## loss of one H from BH$_{2}$OC(CH$_{3}$)(CHC(CH$_{3}$)(O))* to form BHOC(CH$_{3}$)(CHC(CH$_{3}$)(O))* and H* on ruthenium (10$\bar{1}$1)
optB88-vdW//rev-vdW-DF2 results
remark: the same calculation in rev-vdW-DF2 missed its lab check; further bonds break past the saddle
activation barrier relative to the adsorbed reactant: 0.01 eV
apparent activation barrier, referenced to the gas-phase reactant: -2.74 eV

## decomposition of surface-bound COH to OH* and a carbon adatom on Si-terminated C54 TiSi$_{2}$ (111)
optB88-vdW//rev-vdW-DF2 results
remark: the same calculation in rev-vdW-DF2 missed its lab check
activation barrier relative to the adsorbed reactant: 0.20 eV

## the reaction CCHCHCHCO* → CHCHCHC* + CO* on Rh(211)
optB88-vdW//rev-vdW-DF2 results
remark: the same calculation in rev-vdW-DF2 missed its lab check
activation barrier relative to the adsorbed reactant: 0.74 eV

## CH$_{2}$CCH$_{2}$* → CH$_{2}$CCH* + H* on Ir(111)
optB88-vdW//rev-vdW-DF2 results
remark: the same calculation in rev-vdW-DF2 missed its lab check
activation barrier relative to the adsorbed reactant: 0.50 eV
apparent activation barrier, referenced to the gas-phase reactant: -2.01 eV